Calculated properties

1. amorphous mixed oxide of indium, gallium and zinc in the atomic proportions 1:1:2, O vacancy holding one H (charge 0; as H on metal; the missing O was bonded to 2 Ga and 1 Zn; nearest metals Ga at 1.5 Å, Zn at 2.0 Å, In at 3.0 Å, Zn at 3.2 Å and Zn at 3.3 Å): r2SCAN (remark: not checked against measurements; a learned potential made the glass; this form is never the stable one in HSE06) second-moment width √M_2 of the full In, Ga and H ESR hyperfine envelope 132.3 mT, rms EPR linewidth ΔB_rms (whole pattern, In, Ga and H hyperfine structure, top-contributing nucleus left out) 12.1 mT, spin PR (fraction of the ~160-atom supercell) 0.028
2. a-InGaZnO4 cooled at a rate of 270 × 10¹² K/s, O vacancy holding one H (charge 0; as H on metal; the missing O was bonded to 1 In and 3 Zn; nearest metals Zn at 1.9 Å, Zn at 2.1 Å, Zn at 2.3 Å, In at 2.5 Å and Ga at 3.7 Å): HSE06 on r2SCAN geometries (remark: not checked against measurements; a learned potential made the glass; the structure isn't a minimum in HSE06; this form is never the stable one in HSE06) second-moment width √M_2 of the full In, Ga and H ESR hyperfine envelope 563.4 mT, rms EPR linewidth ΔB_rms (whole pattern, In, Ga and H hyperfine structure, top-contributing nucleus left out) 29.2 mT, spin PR (fraction of the ~170-atom supercell) 0.028
3. amorphous gallium zinc oxide with an atomic Ga:Zn ratio of 1:5, O vacancy holding one H (charge 0; as H on metal; the missing O was bonded to 1 Ga and 2 Zn; nearest metals Ga at 1.8 Å, Zn at 1.9 Å, Zn at 1.9 Å, Zn at 3.2 Å and Zn at 3.3 Å): HSE06 on r2SCAN geometries (remark: not checked against measurements; a learned potential made the glass; it may ionize in a larger cell; this form is never the stable one in HSE06) second-moment width √M_2 of the full In, Ga and H ESR hyperfine envelope 142.8 mT, rms EPR linewidth ΔB_rms (whole pattern, In, Ga and H hyperfine structure, top-contributing nucleus left out) 2.8 mT, spin PR (fraction of the ~150-atom supercell) 0.026
4. non-crystalline Ga2O3, O vacancy with one H 2.9 Å away (charge 0; as H on metal; the missing O was bonded to 3 Ga; the metals nearest to the vacant site are Ga at 1.4 Å, Ga at 1.8 Å, Ga at 2.6 Å, Ga at 3.4 Å and Ga at 3.5 Å): LAK on r2SCAN geometries (remark: not checked against measurements; a learned potential made the glass; this form is never the stable one in HSE06) second-moment width √M_2 of the full In, Ga and H ESR hyperfine envelope 89.2 mT, rms EPR linewidth ΔB_rms (whole pattern, In, Ga and H hyperfine structure, top-contributing nucleus left out) 13.1 mT, spin PR (fraction of the ~180-atom supercell) 0.033